trigonal Ga₅GeSn₂ in P3m1, no. 156 | PET-MAD-S 1.6 (machine-learned potential) | enthalpy of formation: 0.12 eV/atom
tetragonal Co₃Mn₂Ni₃ in P4mm, no. 99 | SevenNet-0 (machine-learned potential) | enthalpy of formation: -0.01 eV/atom
MgGe2TeO6 in Fm-3m | MACE-MPA-0 (machine-learned potential) | enthalpy of formation: -1.28 eV/atom
sillimanite (Al₂O₅Si) in Pnma, no. 62 | rSCAN (remark: doubtful: it includes the strain energy of another functional's geometry) | enthalpy of formation: -3.17 eV/atom; vs measured: formation enthalpy = -2586.1 kJ/mol (sillimanite, 298.15 K)
spinel Mg₂O₄V, ferromagnetic | r2SCAN | enthalpy of formation: -2.86 eV/atom
tetragonal Fe₉Ni₂Pt in P4/mmm, no. 123 | PBEsol | enthalpy of formation: 0.02 eV/atom
rhombohedral Hf₂MgO₆Zn in R3, no. 146 | PBEsol | enthalpy of formation: -2.90 eV/atom
rhombohedral AlRu₈Ti₃ in R3m, no. 160 | SevenNet-0 (machine-learned potential) | enthalpy of formation: -0.13 eV/atom
orthorhombic Al₃As₂GaSb₂ in Amm2, no. 38 | MACE-MPA-0 (machine-learned potential) | enthalpy of formation: -0.28 eV/atom
monoclinic LaMnO₆Te in Cc, no. 9 | PBE+U | enthalpy of formation: -2.43 eV/atom
tetragonal Br₂InLi in P4/mmm, no. 123 | AM05 (remark: doubtful: it includes the strain energy of another functional's geometry) | enthalpy of formation: -1.07 eV/atom
HfSiO4 in Cmmm | PBE | enthalpy of formation: -2.92 eV/atom; vs measured: HfSiO4 (hafnon (zircon structure), I41/amd): formation enthalpy = -2050.6 kJ/mol (298 K, drop solution calorimetry)
trigonal Cd₆SSe₅ in P3m1, no. 156 | PBEsol (remark: doubtful: it includes the strain energy of another functional's geometry) | enthalpy of formation: -0.55 eV/atom
FeVSi2 in P21 | r2SCAN (remark: doubtful: it includes the strain energy of another functional's geometry) | enthalpy of formation: -0.28 eV/atom
hexagonal As₂InPZn₃ in P6̄m2, no. 187 | PET-OMat-S (machine-learned potential) | enthalpy of formation: -0.08 eV/atom
monoclinic Ge₂Si₂WZr₃ in Pm, no. 6 | PBEsol | enthalpy of formation: -0.61 eV/atom
rhombohedral scandium aluminate (ScAlO₃) in R32, no. 155 | LDA (remark: doubtful: it includes the strain energy of another functional's geometry) | enthalpy of formation: -3.57 eV/atom
cubic AgCa₂O₆Os in Fm3̄m, no. 225 | PBE | enthalpy of formation: -1.40 eV/atom
Lu2Sc2Si3 in P-6m2 | PBEsol | enthalpy of formation: -0.34 eV/atom
monoclinic Si₄VZr in P2/c, no. 13 | PBEsol | enthalpy of formation: -0.56 eV/atom
trigonal C₂Na₂Pt in P3̄m1, no. 164 | r2SCAN | enthalpy of formation: -0.18 eV/atom
Cd10SSe8Te in Cm | PBEsol | enthalpy of formation: -0.54 eV/atom
Ga4PAsSb2 in R3m | PBEsol | enthalpy of formation: -0.18 eV/atom
Ti5Al2C3 in R-3m | PBE | enthalpy of formation: -0.79 eV/atom